First-principles data

formula	space group	system	theory	remark	top optical phonon [cm-1]
K2MgF4	I4/mmm	-	PBEsol	without LO-TO splitting	485
Al₂BP₃	P3m1	(0001) in-plane biaxial strain of -2.4%	PBEsol	without LO-TO splitting	707